Computed values

At the PET-OMAD-S (machine-learned potential) level, orthorhombic MgGeN2 in Pna21 shows a ΔHf of -0.71 eV per atom.